Computed values

HSE06 on r2SCAN geometries run on ZnO (hexagonal, P63mc) with 6.25% Pb occupancy on the Zn site (2.6×10²¹ cm⁻³), periodic charge-neutral doping, pristine r2SCAN lattice constants, SOC not included (remark: not checked against measurements) finished: doped-to-undoped conduction band velocity ratio at the filling level for one electron per dopant, corrected for supercell band folding = 0.85, spectral weight of the unfolded conduction band at the level corresponding to one electron per dopant = 59 %, contribution of lead orbitals to the conduction band at the hypothetical Fermi surface for one electron per dopant = 11 %, contribution of the replaced host atom to the conduction band before doping, at the Fermi level for one electron per dopant = 2.7 %
PBEsol ΔSCF on r2SCAN+rVV10 geometries run on bare Cu(111) surface, surface Cu atom (bonded to 9 Cu, and to C of the adsorbate; 0.1 Å above the adsorbate-free surface's top heavy atom; one of 3 alike) beside the adsorbed product of the step InMe3 → InMe2* + Me*, coverage = 1.14/nm2 (remark: its lab check passed, but had no case like this; the product may have lower forms) finished: EB(Cu 2p3/2) (EF = 0, calibrated to one experimental line) = 932.65 eV, copper 2p3/2 core-electron binding energy shift (ΔCEBE) from the same level in the substrate = -0.16 eV
r2SCAN + T-matrix run on diamond cubic Si (space group Fd-3m), Ni on Si's site, neutral (remark: not checked against measurements; the change in the bonds probably reaches beyond the atoms calculated; rough, as its electronic state depends on the k-points; rough, as an atom is too loosely held to be harmonic) finished: lowest resonance frequency in phonon scattering from the phase shifts, including broad resonances = 1.2 THz
rev-vdW-DF2 run on elementary step SiCl2CH3* + * → SiClCH3* + Cl* on Mo5Si3(110) with Si termination (remark: this method missed its lab check) finished: activation energy from the adsorbed reactant = 0.27 eV
r2SCAN run on amorphous gallium zinc oxide with an atomic Ga:Zn ratio of 2:1, O atom (bonded to 2 Ga and 1 Zn; 3.43 Å from the defect) at interstitial H (charge +1; as a hydroxyl; nearest metals Ga at 2.4 Å, Zn at 2.4 Å, Ga at 2.6 Å, Ga at 3.1 Å and Ga at 3.3 Å) (remark: such values missed their lab check; a learned potential made the glass) finished: ¹⁷O NMR quadrupolar coupling parameter C_Q = 5.29 MHz, EFG asymmetry parameter η = 0.11
r2SCAN+rVV10 run on rock salt GaN with Zn on 37.5% of the cation sites and W on 12.5% of the cation sites, stress-free, one quasi-random Ga24Zn18W6N48 cell finished: average QTAIM atomic charge of Ga = 1.70 e, average QTAIM atomic charge of Zn = 1.17 e, average QTAIM atomic charge of W = 2.56 e, average QTAIM atomic charge of N = -1.61 e
r2SCAN ΔSCF run on corundum (Al2O3), Hf_Al–Si_Al center, charge 0, atom: O with 1 Si at 1.72 Å and 3 Al at 1.89 to 2.13 Å, 1.7 Å from the defect (remark: such values missed their lab check) finished: O 1s core-level shift relative to the perfect crystal = 0.59 eV, initial-state contribution to the O 1s core-level shift relative to the perfect crystal = 0.87 eV, final-state contribution to the O 1s core-level shift relative to the perfect crystal = -0.28 eV
LAK on r2SCAN geometries run on non-crystalline Ga2O3, Ga atom (bonded to 5 O; 3.96 Å from the defect) at an O vacancy (charge 0; the missing O was bonded to 3 Ga; nearest metals Ga at 1.7 Å, Ga at 1.7 Å, Ga at 2.1 Å, Ga at 3.1 Å and Ga at 3.2 Å) (remark: such values missed their lab check; a learned potential made the glass) finished: ⁷¹Ga quadrupolar coupling constant C_Q = 23.6 MHz
rev-vdW-DF2 run on HCOOH* → HCOO* + H* on Ru(0001) precovered with 5.9 CO/nm², 1.02 nm² of surface per periodic cell (remark: not checked against measurements) finished: energy of reaction with all species adsorbed separately = -0.90 eV
transition-state theory on rev-vdW-DF2 with r2SCAN+rVV10's prefactor run on single Pb adatom on clean InP(110) (remark: the same calculation in r2SCAN+rVV10 missed its lab check on barriers) finished: hop frequency per pathway in the easiest direction at 25 °C = 160000 s⁻¹, hop frequency per pathway in the easiest direction at 100 °C = 4e+06 s⁻¹, hop frequency per pathway in the easiest direction at 250 °C = 1.6e+08 s⁻¹, hop frequency per pathway in the easiest direction at 400 °C = 1.2e+09 s⁻¹
r2SCAN+rVV10//rev-vdW-DF2 run on reaction Ni(tmeda)Cl2* → NiCl2* + tmeda* on Al/Ni-terminated NiAl(110) precovered with 7.3 CH3 per nm², 1.64 nm² cell, tmeda: tetramethylethylenediamine (remark: the same calculation in rev-vdW-DF2 missed its lab check on clean surfaces' barriers; any barrier to entering the layer is left out; DFT didn't follow the whole path; may be bound too weakly, as this method favours another spin) finished: energy of the activated complex relative to the reactant in the gas phase = -0.34 eV
RPBE on r2SCAN geometries run on Be on Zr's site in amorphous ZrB2, mean over sites (remark: not checked against measurements; a learned potential made the glass; sites were chosen for an easy hop of the host's atom) finished: energy barrier for hopping into an adjacent Zr vacancy = 0.60 eV
rev-vdW-DF2 run on reaction TaCp2* → Ta(Cp)* + (Cp)* on N-terminated ε-TaN(10-11) (remark: this method missed its lab check; only an estimate, as no saddle converged) finished: activation energy from the adsorbed reactant = 1.01 eV
rev-vdW-DF2 run on SiH2Cl2/Rh(100) adsorption system (remark: this method missed its lab check on binding energies; some starts fell apart, so it may be short-lived) finished: harmonic free energy of adsorption at 10 Pa and 200 °C = 0.52 eV, harmonic free energy of adsorption at 10 Pa and 300 °C = 0.75 eV, harmonic free energy of adsorption at 10 Pa and 400 °C = 0.98 eV
r2SCAN run on amorphous indium gallium oxide with an atomic In:Ga ratio of 1:2, O atom (bonded to 1 In and 2 Ga; 3.88 Å from the defect) at interstitial H (charge -1; as a hydroxyl; nearest metals In at 2.5 Å, In at 2.5 Å, In at 2.5 Å, Ga at 2.9 Å and Ga at 3.1 Å) (remark: such values missed their lab check; a learned potential made the glass; metals trap two of the electrons, and in HSE06 such forms are almost never as stable as charge +1; includes a lasting rearrangement of the glass) finished: ¹⁷O NMR quadrupolar coupling parameter C_Q = 3.69 MHz, EFG asymmetry parameter η = 0.14
RPBE//rev-vdW-DF2 run on reaction Cu(hfac)* → Cu(CF3C(O)CC(CF3)O)* + H* on Al/Cu-terminated η2-CuAl(001) (axes b < c < a), hfac: hexafluoroacetylacetonate (remark: the barrier may be too low, as DFT didn't follow the whole path; a much lower path may exist) finished: activation energy from the adsorbed reactant = 1.45 eV